Computed values

unsupported 12-cation-layer Hf0.5Zr0.5O2 (011) slab cleaved from the antipolar Pbca phase, orientation given in the axes of a 10.0 × 5.2 × 5.1 Å cell, Hf planes alternating with Zr planes, both faces clean | r2SCAN+rVV10 (remark: not checked against measurements) | mean bond distance from O to its 2 nearest-neighbor cations at the surface where the vacuum level is lower: 2.01 Å | average Bader charge QB of oxygen with 2 neighbouring cations at the face where the vacuum level is lower: -1.26 e | mean bond distance from O to its 3 nearest-neighbor cations at the surface where the vacuum level is lower: 2.14 Å | average Bader charge QB of oxygen with 3 neighbouring cations at the face where the vacuum level is lower: -1.32 e
a free-standing (011) film of 8 cation layers cut from non-polar orthorhombic (Pbcn) HfO2, indexed on a 4.9 × 5.7 × 5.2 Å cell, with 2 H2O taken up on each face per 38 Å² cell | r2SCAN+rVV10 (remark: not checked against measurements; sensitive to the arrangement of H) | mean bond distance from O to its 2 nearest-neighbor cations at the surface where the vacuum level is lower: 1.98 Å | average Bader charge QB of oxygen with 2 neighbouring cations at the face where the vacuum level is lower: -1.28 e | mean bond distance from O to its 3 nearest-neighbor cations at the surface where the vacuum level is lower: 2.10 Å | average Bader charge QB of oxygen with 3 neighbouring cations at the face where the vacuum level is lower: -1.33 e | average bond length of 1-fold cation-coordinated OH at the termination with the lower vacuum level: 1.99 Å | ⟨q_Bader⟩ for OH coordinated by 1 cation on the lower-E_vac surface: -0.66 e